Simulation summary

With r2SCAN on HSE06 geometries, we obtain for C$_\text{Si}$–C$_\text{Si}$ in 4H-silicon carbide (4H polytype, charge +1, spin 1/2, on the quasi-cubic site of Si and the quasi-cubic site of Si, about C1 symmetry, nucleus: Si with 4 C at 1.87 to 1.90 Å, 1.9 Å from the atom with the most spin) (remark: the isotropic part lacks core polarization) an isotropic ²⁹Si hyperfine coupling a of 34.6 MHz and an axial ²⁹Si hyperfine coupling b (A∥ = a + 2b) of 0.80 MHz.
With rev-vdW-DF2//r2SCAN+rVV10, we obtain for the reaction O-H* + O-Si(SiCl3)Cl2* → (O)2Si(SiCl3)Cl* + HCl (later ligand exchange; following O-H* + Si2Cl6 → O-Si(SiCl3)Cl2* + HCl; the grafted Si is bonded to two O and one OH of the surface; SiCl3 = trichlorosilyl) on hydroxylated monoclinic HfO$_2$ (001) with a bridging OH density of 7.6 nm⁻² (1.06 nm² cell) (remark: r2SCAN+rVV10 missed its lab check on barriers; the products lie above the transition state; the saddle covers only part of the step; the saddle may be that of another motion) an activation barrier of 1.30 eV.
Calculations on Al$_\text{C}$–C$_\text{i}$ in cubic diamond (carbon) (charge 0, spin 1/2, about C1 symmetry, nucleus: C with 3 C at 1.33 to 1.44 Å, part of the defect and with the most spin) with r2SCAN on HSE06 geometries (remark: in a test radical the isotropic part was over 25% off the all-electron value) yield an isotropic ¹³C hyperfine coupling a of 139 MHz and an axial ¹³C hyperfine coupling b (A∥ = a + 2b) of 83.1 MHz.
With PBEsol ΔSCF on r2SCAN+rVV10 geometries, we obtain for a C atom (in C12H21O2Ti; bonded to 3 H and O; one of 2 alike) of the adsorbed product of the step O-H* + Ti(C5Me5)(OMe)3 → O-Ti(C5Me5)(OMe)2* + MeOH on OH-terminated anatase TiO$_2$(001) (4.7 terminal OH nm⁻²) (coverage 0.78 per nm²) (remark: not checked against measurements; the real surface's full reconstruction is left out; the product may have lower forms) a core-level C 1s binding-energy shift (relative to C bonded to 3 H and O in gaseous Ti(C5Me5)(OMe)3) of -0.04 eV.
Calculations on Sb diffusing interstitially in TiC (titanium carbide) (Fm-3m) with PBEsol on r2SCAN geometries (remark: not checked against measurements) yield a migration barrier (in all three dimensions) of 5.23 eV, a solution energy at the highest saddle (against bulk Sb) of 14.27 eV, an energy of the true interstitial above the lowest form, where it takes a host atom's site of 4.22 eV and a migration barrier as a true interstitial, never resting on a host atom's site of 1.01 eV.
With rev-vdW-DF2, we obtain for the band of the skeletal bend at Si bonded to three F and two Ru (mixed with the Ru-F stretch of F bonded to Ru and Si; the lower in wavenumber of 2 such; one mode per cell) at the reacting site before the step F* + SiF3* → SiF4 (earlier: SiF4 dissociates at its bond to F) on clean Ru(0001) surface (1.0 nm² cell) (remark: not checked against measurements) an infrared intensity (per cell, field normal to the surface) of 0.0 km/mol.
With GGA-PBEsol, we obtain for Ru at the Σ3 (112)[1-10] symmetric tilt grain boundary (coherent twin) in bcc W (1.36 solute atoms per nm²) (remark: the same calculation in r2SCAN missed its lab check) a segregation energy from its most stable site in bulk W (negative if bound) (most stable site) of -0.59 eV.
Calculations on the reaction Si-O + NH3 → Si-NH2 + H-O of one molecule with one Si-O bond in amorphous SiO2 of low density (at one 1.63 Å bond picked as typical, with the attacked Si bonded to 4 O, and the leaving O to 2 Si at an angle of 127° to the bond) with transition-state theory on r2SCAN+rVV10 (remark: not checked against measurements; the glass is a bond-switching model; other bonds change too; may be several orders of magnitude too high; no tunnelling or back reaction) yield a log10 of the rate per bond in s⁻¹ (in equilibrium with the gas at 1 bar, 25 °C) of -27.8.
With r2SCAN+rVV10, we obtain for the etch step *AsH + HCl(g) → Cl (on 1 Ga) + *AsH-H (HCl splitting its H-Cl bond; once the site has reacted with 1 HCl) on pristine GaAs(110) (1.35 nm² cell) (remark: charges from the smooth valence density) a total Bader charge of the atoms that came from the gas (at the transition state) of -0.33 e and a total Bader charge of the atoms that came from the gas (with the products adsorbed) of -0.82 e.
Calculations on Zn$_\text{Al}$–H$_\text{i}$ in alpha-alumina (charge +2, spin 1, about C1 symmetry, nucleus: Al with 6 O at 1.83 to 2.02 Å, 2.0 Å from the atom with the most spin) with DD-PBE0 on HSE06 geometries yield a quadrupole coupling eQVzz/h of ²⁷Al of 5.95 MHz and a net spin on the atom (in its Voronoi cell) of -0.011 electrons.
With r2SCAN ΔSCF on r2SCAN+rVV10 geometries, we obtain for a C atom (bonded to H, 2 C and Ni; one of 6 alike) of intact adsorbed NiCp2 on clean CoSi$_2$(111) with the surface stacking sequence Si/Co/Si (coverage 0.91 per nm²) (remark: its lab check passed, but had no case like this; partly dissociated, with a bond stretched by over 18%) a core-level C 1s binding energy (from the Fermi level, calibrated to one measured line) of 284.28 eV.
With RPBE on rescaled r2SCAN geometries, we obtain for a free-standing 1.13 nm thick (110) film of ZrN (zirconium nitride) (Fm-3m) (7 atomic layers) (remark: not checked against measurements) an excess energy over the bulk crystal (0 K) of 0.315 eV/atom and an excess energy per nominal surface area (0 K) of 2.35 J/m².
With r2SCAN+rVV10, we obtain for C2H4 adsorbed on fluorinated rutile SnO2(110), with 4.7 terminal F and 4.7 bridging F per nm² (coverage 0.78 per nm², intact) a shortest nonbonded distance from adsorbate C to surface Sn of 3.66 Å, a largest change in C-C bond length on adsorption of 0.013 Å and a largest change in C-H bond length on adsorption of 0.001 Å.
With HSE, we obtain for interstitial H in amorphous In-Sn-O with an In/Sn atomic ratio of 5/1 (155-atom sample no. 2, Fermi level at the conduction band minimum, against ½H2) (remark: a learned potential made the glass; not checked against measurements) a formation energy at the most stable site (charge -1, counting only the hydride at -1) of 0.90 eV.
With r2SCAN ΔSCF on r2SCAN+rVV10 geometries, we obtain for a Si atom (bonded to 2 H and 2 N) of intact adsorbed SiH2(NHtBu)2 on adsorbate-free Si(100) with buckled Si-Si dimers in a p(2×2) arrangement (coverage 0.42 per nm²) (remark: its lab check passed, but had no case like this; at best metastable, as a reacted form is lower) a core-level Si 2p3/2 binding energy (from the vacuum level of the adsorbate-free surface, calibrated to one measured line) of 106.47 eV, a core-level Si 2p3/2 binding-energy shift (relative to the substrate's own line) of 2.23 eV, an initial-state part of the Si 2p3/2 shift (relative to the substrate's own line) of 0.92 eV and a final-state (screening) part of the Si 2p3/2 shift (relative to the substrate's own line) of 1.31 eV.
Calculations on the dissociation of adsorbed CH$_3$CHCH$_2$N(CH$_3$)CH$_3$ into adsorbed CH$_3$N(CH$_3$)CH$_2$CHCH$_2$ and H on Ni/Si-terminated NiSi(010) (b < a < c setting) with optB88-vdW//rev-vdW-DF2 (remark: the same calculation in rev-vdW-DF2 missed its lab check) yield an activation barrier from the adsorbed reactant of 1.59 eV.
Calculations on a shorted capacitor of wurtzite GaN (0001) between MoO2-ended SrMoO3(001) electrodes (8 cation planes thick, cubic perovskite SrMoO3 strained to fit the film, abrupt single-domain model, at the interface that the polarization points toward) with r2SCAN+rVV10 (remark: not checked against measurements) yield an areal density of contacts from the film's N to the electrode's Mo of 1.3 per nm², a shortest length of contacts from the film's N to the electrode's Mo of 2.65 Å and a mean length of contacts from the film's N to the electrode's Mo of 2.65 Å.
Calculations on an O atom (bonded to 1 Ga and 2 Zn; 2.98 Å from the defect) (the lower in shift of 2 such) at interstitial H (charge -1; as H on metal; nearest metals Zn at 1.7 Å, Zn at 1.8 Å, Zn at 2.8 Å, Zn at 3.3 Å and Zn at 3.4 Å) in a-GaZnO (Ga:Zn = 1:5) with r²SCAN (remark: not checked against measurements; a learned potential made the glass; usually not the lowest form at this charge; without the cell's charged background, about 0.2 eV higher per unit of positive charge; with the core hole its sign may differ) yield an initial-state O 1s binding-energy shift (relative to its element's mean in the defect-free film) of -0.33 eV and an initial-state O 1s binding-energy shift (relative to the same atom without the defect) of -0.03 eV.
With r2SCAN ΔSCF on r2SCAN+rVV10 geometries, we obtain for a C atom (in C12H33N4Zr; bonded to 2 H, N and C; C-N 1.49 Å, C-C 1.51 Å) of reacted Zr(NEtMe)4 (turned into C12H33N4Zr (with H from the slab, on O)) on Si$_3$N$_4$(0001) (β phase, OH: 6.0 nm⁻², NH: 6.0 nm⁻²) (coverage 0.67 per nm²) (remark: its lab check passed, but had no case like this; the surface is metastable, as it has a lower form; other products may be lower) a core-level C 1s binding energy (from the vacuum level of the adsorbate-free surface, calibrated to one measured line) of 291.51 eV.
With r²SCAN, we obtain for Si on Al's site near the interface of amorphous Al2O3 on amorphous SiO2 (4.9 Å into the amorphous Al2O3 from interface 2, at a site bonded to 5 O, Fermi level at the VBM of amorphous Al2O3, against Si and fcc Al) (remark: one site in one model; not checked against measurements) a formation energy (charge +2) of 0.00 eV.
With transition-state theory on r2SCAN+rVV10, we obtain for the ligand transfer F* + SiCl2(CH3)2 → Cl* + SiFCl(CH3)2, which hands Cl to a top Al atom (originally bonded to 5 F) on α-AlF3(11-20) (1.39 nm² cell) (remark: this method missed its lab check on barriers; the products lie above the transition state) a log10 of the rate of crossing the barrier in s⁻¹ (from the gas at 1 Torr, per free site, 350 °C) of 3.8, a log10 of the rate constant of crossing the barrier in s⁻¹ (from the adsorbed state, 150 °C) of 5.7, a log10 of the rate constant of crossing the barrier in s⁻¹ (from the adsorbed state, 250 °C) of 6.9 and a log10 of the rate constant of crossing the barrier in s⁻¹ (from the adsorbed state, 350 °C) of 7.7.
Calculations on the aqueous oxidation of the Si-H bond of SiH(OH)2-H by H2O2 (3 further explicit waters, etchant at 1 mol/L, one-step oxidation) with r2SCAN-D4/SMD//B3LYP-D4 (remark: this method missed its lab check; the change with temperature is unreliable) yield a log10 of the Eyring rate per bond in s⁻¹ (80 °C, 1 mol/L of etchant) of -0.8.
Calculations on the etch step *GaF + *NH + HF(g) + HF(g) → *GaF-F + *NH-H + HF(g) (HF splitting its H-F bond over GaF and NH, with a second HF as the proton's relay) on GaN(10-10) with all outermost Ga and N atoms singly capped by F and H respectively (0.99 nm² cell) with HSE06-D3(BJ)//r2SCAN+rVV10 (remark: not checked against measurements; a better way to the gas may need less; a higher saddle may lie on the way; a lower path may exist; the saddle covers only a later part of the step) yield an overall barrier (largest rise from any state to a later one, desorption included) of 2.63 eV.
Calculations on the etch step (*N)(*O)2Si(NH2) + HF(g) + NH3(g) → (*O)2SiF(NH2) + *NH + NH3(g) (HF breaking the Si-N back bond, with NH3 as the proton's relay) on amorphous Si2N2O with 1.7 NH2, 3.4 OH and 3.4 NH per nm² (at the Si that starts bonded to O at 1.63, O at 1.64, N at 1.71 and N at 1.72 Å, whose 1.72 Å bond breaks, 1.18 nm² cell) with rev-vdW-DF2//r2SCAN+rVV10 (remark: not checked against measurements; a proton is already shared or passed in the adsorbed state; one patch of a glass that a learned potential made; one site of one small amorphous model; other bonds change too; the surface is metastable, as it has a lower form) yield a co-adsorption energy of both molecules before reaction (negative if bound) of -1.67 eV.